First-principles data

reaction of the H2PO4⁻ anion with SiF3–OSi(OH)3 (model compound for SiO2) that cleaves the Si–O linkage in water, 3 further explicit waters, etchant at 1 mol/L, associative path | LC-ωPBE-D3(BJ)/SMD//B3LYP-D4 (remark: this method missed its lab check) | ΔG of adduct intermediate IM4 with respect to the separate reactants at 25 °C -11.6 kJ/mol | G_rel of the 5th TS (Si-O bond scission, T = 25 °C, referenced to separated reactants) 5.2 kJ/mol | free energy of the product complex with respect to the isolated reactants at 25 °C -23.1 kJ/mol
aqueous cleavage of the Si-N bond of Si(NH2)2-NH in the ring Si(NH2)2NH(SiH2NH) (a cluster model of silicon nitride) by water, 3 further explicit waters, in pure water, associative path | r2SCAN-D4/SMD//B3LYP-D4 (remark: this method missed its lab check) | Gibbs free energy of association of the separated reactants into the reactant complex at 25 °C 10.9 kJ/mol | free energy of TS1 (Si–O formation with H transfer) relative to the isolated reactants at 25 °C 61.1 kJ/mol | Gibbs free energy of the first intermediate (adduct) relative to the separated reactants at 25 °C -30.4 kJ/mol | free energy of the hydrogen-transfer transition state TS2 with respect to the isolated reactants at 25 °C -26.6 kJ/mol | second-intermediate free energy referenced to the free reactants (adduct, 25 °C) -32.0 kJ/mol | free energy of the product complex with respect to the isolated reactants at 25 °C -111.0 kJ/mol
gaseous AlCl(NMe2)2, name: chlorobis(dimethylamido)aluminium | B2GP-PLYP-D3(BJ)//ωB97X-D3(BJ) (remark: not checked against measurements) | adiabatic ionization energy (AIE) 7.91 eV | EA (adiabatic) 0.16 eV | vertical photodetachment energy of the anion 1.41 eV
amorphous In-Ga oxide (In:Ga = 1:1), In atom (neighbours O at 2.07, 2.19, 2.22 and 2.60 Å; nearest metal Ga at 2.89 Å; 3.34 Å from the defect) with the most spin in its sphere at an O vacancy holding one H (charge 0; as H on metal; the missing O was bonded to 3 In; nearest metals In at 1.9 Å, In at 2.1 Å, Ga at 3.2 Å, In at 3.3 Å and In at 3.5 Å) | HSE06 on r2SCAN geometries (remark: a learned potential made the glass; it may ionize in a larger cell; this form is never the stable one in HSE06) | s contribution to the local spin moment in the PAW sphere 0.286 electrons | spin-up minus spin-down p occupancy of the atom's PAW sphere 0.065 electrons | on-site d spin population (PAW sphere) 0.005 electrons
silicon-I, substitutional tellurium complexed with interstitial fluorine, charge +1, C3v symmetry, atom: the defect's F, with 1 Si as neighbours | r2SCAN | Einstein frequency along the stiffest axis (all other atoms fixed) 505 cm-1 | middle principal Einstein frequency of the atom with the rest of the lattice held fixed 267 cm-1 | Einstein wavenumber along the softest principal axis (all other atoms fixed) 265 cm-1
previously adsorbate-free (110) face of rutile-structure TiO2 in which 2 chlorine atoms take the place of each of 3.5 oxygen atoms per nm², removal of one surface atom as TiCl4(g), 1.15 nm² cell | r2SCAN+rVV10 (remark: not checked against measurements; an upper bound; sensitive to the slab's thickness) | removal energy at the easiest site found, with any ligands taken from the surface 3.35 eV
amorphous InGaZnO4 with 6.9 OH per nm², N atom (bonded to 2 C and Hf, and to Ga of the surface) of intact adsorbed HfCp(NMe2)3, coverage 0.86 per nm² | HSE06 ΔSCF on r2SCAN+rVV10 geometries (remark: not checked against measurements; one small patch, and a learned potential made the glass; the surface is metastable, as it has a lower form) | N 1s core-level shift relative to N bonded to 2 C and one Hf in gas-phase CpHf(NMe2)3 0.39 eV
S at the coincidence interface of Cu(111) with β-Si3N4(0001), substituting on the most compressed Cu site, one solute atom per 0.50 nm², matched at 9:1 surface cells, rotated by 0°, Si3N4 strained by -0.3% and -0.3% | r2SCAN (remark: not checked against measurements; an idealized interface, with no sites tried inside the Si3N4) | energy of the segregated solute minus that of the solute on a substitutional site in bulk Cu -0.15 eV
the gas-phase reaction SiCl3(OSiH3) → SiCl2(OSiH3) + Cl | ωB97M-V//PBE0-D3(BJ) | DH_298 (bond dissociation enthalpy) 476.7 kJ/mol | ΔG_rxn at 298 K and 1 bar 432 kJ/mol | ΔG_rxn at 500 K and 1 bar 402 kJ/mol | ΔG_rxn at 700 K and 1 bar 372 kJ/mol
Ru(0001) with adsorbed BH3 and no other surface species or termination layer, coverage 0.99 per nm², intact | RPBE (remark: the same calculation in r2SCAN+rVV10 missed its lab check; counts from the monomer, though the vapour can be largely dimers) | E_ads (negative for stable adsorption) -2.45 eV
gas-phase dissociative ionization e⁻ + Sn(OMe)2 → Sn(OMe)⁺ + OCH3 + 2 e⁻ | ωB97M-V//ωB97X-D3(BJ) (remark: not checked against measurements) | thermochemical threshold at 0 K 9.88 eV
bare monoclinic HfO2(-111), ordered monolayer of the sulfonic acid C10H5F17O3S (R-SO3H → RSO3* + H*, R = 1H,1H,2H,2H-perfluorodecyl, H* on a surface anion), 3.44 molecules per nm², 3 per cell | r2SCAN+rVV10 on rev-vdW-DF2 geometries (remark: not checked against measurements) | energy of reaction per attached molecule starting from the unfunctionalised substrate and the gas (negative if downhill) -3.94 eV
second transition state in the aqueous cleavage of the Si-C bond of Si(OH)F2-CH2SiH3 (a cluster model of SiC or SiCO) by OH⁻, 3 further explicit waters, etchant at 1 mol/L, associative path; at this point: Si-C breaks and H transfer | B3LYP-D4/C-PCM | Si(central)–C(leaving) bond length 2.710 Å | imaginary frequency (absolute value) 388 cm-1
cubic indium oxide, carbon-for-indium substitution, on the 24d site with 6 O neighbours at a mean 2.19 Å | HSE06 + a hydrogenic model with r2SCAN's band mass (remark: the host's gap may be too narrow; this method missed its lab check) | (+/0) thermodynamic transition level above the valence band edge 2.58 eV | (+/0) thermodynamic transition level below the conduction band edge 0.03 eV
the third transition state in the aqueous cleavage of the Si-Ge bond of SiH2F-GeH3 (a cluster model of SiGe) by water, 3 further explicit waters, in pure water, associative path; at this point: 2 H transfers | B3LYP-D4/C-PCM | Si(central)–Ge(leaving) bond length 4.139 Å | imaginary frequency (absolute value) 1058 cm-1
N_Mo in MoSi2(10-11) (hexagonal, Si termination, site depth 4.6 Å), N relaxes off the site | r2SCAN+rVV10 on rescaled rev-vdW-DF2 geometries (remark: the same calculation in rev-vdW-DF2 missed its lab check on pure metals) | ΔE_sub (N from NH3(g) − 3/2 H2(g), Mo to Mo(s)) 4.71 eV